Computed values

TiO2 (anatase, 8 f.u.) with 1 of the Ti sites occupied by Zn and 1 of the O sites vacant, most stable configuration found, fully relaxed cell by DFT (PBEsol) (remark: the same calculation in r2SCAN+rVV10 missed its lab check; these methods wrongly put other TiO2 phases below rutile) -> energy relative to the rutile phase -34.4 meV per formula unit
amorphous In-Ga-Zn oxide (In:Ga:Zn = 4:1:1), O atom (bonded to 2 In and 1 Ga; 3.70 Å from the defect) at interstitial H (charge +1; as a hydroxyl; nearest metals In at 2.5 Å, In at 2.6 Å, In at 2.8 Å, Ga at 3.1 Å and In at 3.1 Å) by r2SCAN meta-GGA (remark: not checked against measurements; a learned potential made the glass; without the cell's charged background, about 0.2 eV higher per unit of positive charge; with the core hole its sign may differ) -> initial-state O 1s binding-energy shift (relative to its element's mean in the defect-free film) 0.35 eV, initial-state O 1s binding-energy shift (relative to the same atom without the defect) 0.03 eV